{"compound": "Ga5N4Sb", "space_group": "R3m", "method": "PBEsol", "remark": "doubtful", "DOS near EF (about ±0.2 eV) [states/eV per atom]": 0.136}
{"compound": "YPdMgGe2", "space_group": "I-4m2", "method": "HSE06", "DOS near EF (about ±0.2 eV) [states/eV per atom]": 0.180, "Voigt–Reuss–Hill shear modulus [GPa]": 54.95, "modulus of elasticity (Hill average) [GPa]": 138.3, "elastic constant C11 [GPa]": 152.3, "elastic constant C12 [GPa]": 63.00, "elastic constant C13 [GPa]": 64.08}
{"compound": "LaCa4Mg", "space_group": "P4/mmm", "method": "WC", "remark": "doubtful", "DOS near EF (about ±0.2 eV) [states/eV per atom]": 1.478}
{"compound": "CaTiCu2", "space_group": "P4/mmm", "method": "LDA", "DOS near EF (about ±0.2 eV) [states/eV per atom]": 1.042, "mean Fermi velocity ⟨vF⟩ [10⁵ m/s]": 2.469, "highest spin moment of any atom [μ_B]": 0.000, "spin polarization near the Fermi level [%]": 10.95}
{"compound": "Ti4CuInC2", "space_group": "P-6m2", "method": "SCAN", "DOS near EF (about ±0.2 eV) [states/eV per atom]": 0.720}
{"compound": "TaRh", "space_group": "Cmcm", "method": "HSE06", "DOS near EF (about ±0.2 eV) [states/eV per atom]": 0.504, "mean Fermi velocity ⟨vF⟩ [10⁵ m/s]": 4.805}
{"compound": "NiAlGe", "space_group": "F-43m", "method": "HISS", "DOS near EF (about ±0.2 eV) [states/eV per atom]": 0.257, "mean Fermi velocity ⟨vF⟩ [10⁵ m/s]": 11.82}
{"compound": "ScAg2Ga2", "space_group": "I4/mmm", "method": "WC", "DOS near EF (about ±0.2 eV) [states/eV per atom]": 0.660}
{"compound": "cubic ReO3", "space_group": "Pm-3m", "method": "PBEsol+SOC", "DOS near EF (about ±0.2 eV) [states/eV per atom]": 0.218, "mean Fermi velocity ⟨vF⟩ [10⁵ m/s]": 8.431}
{"compound": "PtAl3", "space_group": "P-3m1", "method": "HSE06", "DOS near EF (about ±0.2 eV) [states/eV per atom]": 0.311, "mean Fermi velocity ⟨vF⟩ [10⁵ m/s]": 7.223}
{"compound": "MoPAs", "space_group": "C2/m", "method": "HSE06", "DOS near EF (about ±0.2 eV) [states/eV per atom]": 0.117}
{"compound": "RuNiCu2Al4", "space_group": "Pmmm", "method": "HSE06", "DOS near EF (about ±0.2 eV) [states/eV per atom]": 0.240}
{"compound": "alpha-FeSi2", "method": "r2SCAN", "DOS near EF (about ±0.2 eV) [states/eV per atom]": 0.381, "mean Fermi velocity ⟨vF⟩ [10⁵ m/s]": 2.621}
{"compound": "HfPt2Ga", "space_group": "P63/mmc", "system": "+1.5% (11-20) biaxial strain, out-of-plane dimension fixed", "method": "HSE06", "DOS near EF (about ±0.2 eV) [states/eV per atom]": 0.309, "energy relative to the unstrained structure [meV per atom]": 10.39, "avg. in-plane stress (+ = tension) [GPa]": 6.264}
{"compound": "ZrTa", "space_group": "P4/nmm", "system": "at the lattice parameters of ZrMo", "method": "HSE06", "DOS near EF (about ±0.2 eV) [states/eV per atom]": 0.921, "mean Fermi velocity ⟨vF⟩ [10⁵ m/s]": 4.745}
{"compound": "Pd2Ge", "space_group": "I4/mmm", "method": "r2SCAN+SOC", "DOS near EF (about ±0.2 eV) [states/eV per atom]": 0.308, "mean Fermi velocity ⟨vF⟩ [10⁵ m/s]": 8.975, "total energy with respect to the P-62m structure [meV per atom]": 80.73}
{"compound": "YFe2GeSi", "space_group": "I4mm", "method": "PBEsol", "DOS near EF (about ±0.2 eV) [states/eV per atom]": 0.970, "spin polarization near the Fermi level [%]": -21.00, "Voigt–Reuss–Hill shear modulus [GPa]": 72.24, "modulus of elasticity (Hill average) [GPa]": 186.2, "elastic constant C11 [GPa]": 237.3, "elastic constant C12 [GPa]": 82.97}
{"compound": "TiAgCu4", "space_group": "F-43m", "method": "LDA", "DOS near EF (about ±0.2 eV) [states/eV per atom]": 0.684}
{"compound": "SrCaSi4", "space_group": "P-3m1", "method": "PBEsol", "DOS near EF (about ±0.2 eV) [states/eV per atom]": 0.219, "unscreened plasma energy averaged over polarisation directions [eV]": 3.386, "in-plane Drude plasma frequency [eV]": 3.691, "ρ0λ averaged over transport directions [10⁻¹⁶ Ω m²]": 30.25, "resistivity–mean free path product in the basal plane [10⁻¹⁶ Ω m²]": 25.83, "(ρλ)_c [10⁻¹⁶ Ω m²]": 46.00}
{"compound": "Ca2Pt3Rh", "space_group": "R-3m", "method": "HSE06", "DOS near EF (about ±0.2 eV) [states/eV per atom]": 0.312, "Voigt–Reuss–Hill shear modulus [GPa]": 71.40, "modulus of elasticity (Hill average) [GPa]": 183.7, "elastic constant C11 [GPa]": 250.6, "elastic constant C12 [GPa]": 101.0, "elastic constant C13 [GPa]": 84.15}
{"compound": "rock-salt AlP", "space_group": "Fm-3m", "method": "PBEsol", "DOS near EF (about ±0.2 eV) [states/eV per atom]": 0.329, "mean Fermi velocity ⟨vF⟩ [10⁵ m/s]": 6.650, "energy difference ΔE with respect to the zincblende phase [meV per atom]": 207.6}
{"compound": "AlPt2Ga", "space_group": "I4/mmm", "method": "r2SCAN", "DOS near EF (about ±0.2 eV) [states/eV per atom]": 0.350, "mean Fermi velocity ⟨vF⟩ [10⁵ m/s]": 9.676, "unscreened plasma energy averaged over polarisation directions [eV]": 8.072, "in-plane Drude plasma frequency [eV]": 8.074, "c-axis Drude plasma frequency [eV]": 8.069, "ρ0λ averaged over transport directions [10⁻¹⁶ Ω m²]": 7.925}
{"compound": "MoSi2-type Au2Al", "space_group": "I4/mmm", "system": "+1% biaxial strain in the (110) plane", "method": "LDA", "DOS near EF (about ±0.2 eV) [states/eV per atom]": 0.229, "mean Fermi velocity ⟨vF⟩ [10⁵ m/s]": 11.71, "energy relative to the unstrained structure [meV per atom]": 1.840, "avg. in-plane stress (+ = tension) [GPa]": 1.693}
{"compound": "TaAu4", "space_group": "I4/m", "method": "LDA", "DOS near EF (about ±0.2 eV) [states/eV per atom]": 0.733}
{"compound": "Sc3Co2Ga", "space_group": "P4/mmm", "system": "-2.4% uniaxial strain along [001]", "method": "PBEsol", "DOS near EF (about ±0.2 eV) [states/eV per atom]": 0.502, "spin polarization near the Fermi level [%]": 22.51, "highest spin moment of any atom [μ_B]": 0.545, "uniaxial stress σ (positive in tension) [GPa]": -2.415}
{"compound": "InPdAu6", "space_group": "I4/mmm", "method": "TM", "DOS near EF (about ±0.2 eV) [states/eV per atom]": 0.311}
{"compound": "MgAg6Al", "space_group": "P4/mmm", "method": "rev-vdW-DF2", "DOS near EF (about ±0.2 eV) [states/eV per atom]": 0.278}
{"compound": "Ti4RhAu", "space_group": "P4/mmm", "method": "r2SCAN", "DOS near EF (about ±0.2 eV) [states/eV per atom]": 0.521, "unscreened plasma energy averaged over polarisation directions [eV]": 3.342, "in-plane Drude plasma frequency [eV]": 3.657, "c-axis Drude plasma frequency [eV]": 2.601, "ρ0λ averaged over transport directions [10⁻¹⁶ Ω m²]": 17.61, "resistivity–mean free path product in the basal plane [10⁻¹⁶ Ω m²]": 14.55}
{"compound": "Ta2TiSi2C5", "space_group": "P3m1", "method": "r2SCAN+SOC", "DOS near EF (about ±0.2 eV) [states/eV per atom]": 0.288}
{"compound": "Zr6CuIn", "space_group": "Pm-3", "method": "HSE12", "DOS near EF (about ±0.2 eV) [states/eV per atom]": 0.614, "Voigt–Reuss–Hill shear modulus [GPa]": 57.28, "modulus of elasticity (Hill average) [GPa]": 142.8, "elastic constant C11 [GPa]": 199.0, "elastic constant C12 [GPa]": 41.12, "elastic constant C44 [GPa]": 46.12}
{"compound": "YZnGa", "space_group": "P63mc", "system": "at 8 GPa", "method": "r2SCAN", "DOS near EF (about ±0.2 eV) [states/eV per atom]": 0.126}
{"compound": "OsOI2", "space_group": "Immm", "method": "r2SCAN+rVV10", "DOS near EF (about ±0.2 eV) [states/eV per atom]": 0.369, "mean Fermi velocity ⟨vF⟩ [10⁵ m/s]": 5.860}